First-principles data

## amorphous InGaZnO4 (cooled at 270 K/ps), O atom (bonded to 1 In, 1 Ga and 1 Zn; to 1 In, 1 Ga and 2 Zn without the defect; 3.70 Å from the defect) at interstitial H (charge -1; as H on metal; nearest metals Zn at 1.6 Å, Zn at 2.0 Å, In at 2.7 Å, Ga at 2.8 Å and Zn at 3.1 Å)
r²SCAN results
remark: not checked against measurements; a learned potential made the glass; usually not the lowest form at this charge; includes a lasting rearrangement of the glass; without the cell's charged background, about 0.2 eV higher per unit of positive charge; with the core hole its sign may differ
initial-state oxygen 1s core-electron binding energy minus its mean value in the film without defects: -0.32 eV
O 1s binding energy shift without final-state effects, relative to the same atom in the absence of the defect: -0.25 eV